isolated neutral Ne–S diatomic system, lowest electronic state identified by scalar-relativistic r2SCAN → energy of the HOMO with the atoms 0.8 Å apart -4.66 eV, energy of the HOMO with the atoms 0.9 Å apart -4.64 eV, energy of the HOMO with the atoms 1 Å apart -4.76 eV, energy of the HOMO with the atoms 1.1 Å apart -4.96 eV, energy of the HOMO with the atoms 1.2 Å apart -5.19 eV, energy of the HOMO with the atoms 1.3 Å apart -5.42 eV
an isolated pair of neutral Cl and Cr atoms, lowest electronic state found by scalar-relativistic r2SCAN → energy of the HOMO with the atoms 1.8 Å apart -4.65 eV, energy of the HOMO with the atoms 2 Å apart -5.01 eV